formula	system	functional	remark	result
gallium zinc oxide (amorphous, 5 Ga per 1 Zn)	Ga atom (bonded to 4 O; 2.54 Å from the defect) at two interstitial H from a split H2 (charge 0; as one H on metal and a hydroxyl; the metals nearest to either H are Ga at 1.6 Å, Ga at 2.4 Å, Ga at 2.5 Å, Zn at 2.8 Å and Ga at 3.0 Å)	LAK on r2SCAN geometries	such values missed their lab check; a learned potential made the glass	⁷¹Ga quadrupole coupling C_Q (eQV_zz/h) 19.5 MHz
gallium zinc oxide (amorphous, 2 Ga per 1 Zn)	Ga atom (bonded to 4 O at 1.81 to 1.87 Å) (the lower in coupling of 2 such), defect-free, melt-quenched sample 7	HSE06 on r2SCAN geometries	such values missed their lab check; a learned potential made the glass; the sign means little, as η is near 1	⁷¹Ga quadrupole coupling C_Q (eQV_zz/h) 8.7 MHz
am-Ga<sub>2</sub>O<sub>3</sub>	Ga atom (neighbours O at 1.83, 1.83 and 1.85 Å; H at 1.60 Å; nearest metal Ga at 2.69 Å; 1.6 Å from the defect) at interstitial H (charge -1; as H on metal; nearest metals Ga at 1.6 Å, Ga at 2.0 Å, Ga at 3.1 Å, Ga at 3.6 Å and Ga at 3.6 Å)	DFT-r2SCAN	such values missed their lab check; a learned potential made the glass; usually not the lowest form at this charge	⁷¹Ga quadrupole coupling C_Q (eQV_zz/h) 6.7 MHz; quadrupole asymmetry parameter η 0.82
indium gallium oxide (amorphous, 1 In per 1 Ga)	Ga atom (bonded to 4 O; 3.98 Å from the defect) (the lower in coupling of 2 such) at an O vacancy (charge 0; the missing O was bonded to 1 In and 2 Ga; nearest metals Ga at 1.5 Å, Ga at 1.7 Å, In at 2.3 Å, In at 3.5 Å and In at 3.6 Å)	HSE06 on r2SCAN geometries	such values missed their lab check; a learned potential made the glass	⁷¹Ga quadrupole coupling C_Q (eQV_zz/h) -26.1 MHz
indium gallium oxide (amorphous, 1 In per 5 Ga)	Ga atom (bonded to 5 O; 3.94 Å from the defect) at an O vacancy holding one H (charge -1; as H on metal; the missing O was bonded to 1 In and 2 Ga; nearest metals Ga at 1.3 Å, Ga at 2.0 Å, In at 2.2 Å, Ga at 3.5 Å and Ga at 3.6 Å)	DFT-r2SCAN	such values missed their lab check; a learned potential made the glass; metals trap two of the electrons, and in HSE06 such forms are almost never as stable as charge +1	⁷¹Ga quadrupole coupling C_Q (eQV_zz/h) 21.1 MHz; quadrupole asymmetry parameter η 0.77
amorphous indium gallium zinc oxide with an atomic ratio of In:Ga:Zn = 1:4:1	Ga atom (with a share of the trapped electrons; neighbours O at 1.88, 1.89 and 1.97 Å; nearest metal Zn at 2.33 Å; 3.94 Å from the defect) at interstitial H (charge -1; as a hydroxyl; nearest metals Zn at 2.4 Å, Ga at 2.5 Å, Zn at 2.6 Å, Ga at 2.6 Å and In at 3.1 Å)	DFT-r2SCAN	such values missed their lab check; a learned potential made the glass; metals trap two of the electrons, and in HSE06 such forms are almost never as stable as charge +1; includes a lasting rearrangement of the glass	⁷¹Ga quadrupole coupling C_Q (eQV_zz/h) -29.4 MHz; quadrupole asymmetry parameter η 0.39
indium gallium oxide (amorphous, 1 In per 2 Ga)	Ga atom (neighbours O at 1.81, 1.82, 1.85 and 1.87 Å; nearest metal Ga at 3.14 Å; 2.42 Å from the defect) at interstitial H (charge +1; as a hydroxyl; nearest metals Ga at 2.4 Å, Ga at 2.5 Å, In at 3.0 Å, Ga at 3.2 Å and Ga at 3.3 Å)	DFT-r2SCAN	such values missed their lab check; a learned potential made the glass; includes a lasting rearrangement of the glass	⁷¹Ga quadrupole coupling C_Q (eQV_zz/h) 9.5 MHz; quadrupole asymmetry parameter η 0.73
gallium zinc oxide (amorphous, 1 Ga per 1 Zn)	Ga atom (bonded to 4 O; 3.49 Å from the defect) at an O vacancy holding one H (charge +1; as H on metal; the missing O was bonded to 2 Ga and 1 Zn; nearest metals Ga at 1.6 Å, Ga at 2.0 Å, Zn at 2.5 Å, Zn at 3.1 Å and Zn at 3.3 Å)	DFT-r2SCAN	such values missed their lab check; a learned potential made the glass	⁷¹Ga quadrupole coupling C_Q (eQV_zz/h) -13.1 MHz; quadrupole asymmetry parameter η 0.36